Formula	Space group	Case	Functional	Computed direct band gap [eV]
PNO	I212121	-3% biaxial strain in the (010) plane, other dimensions held	HSEsol	7.103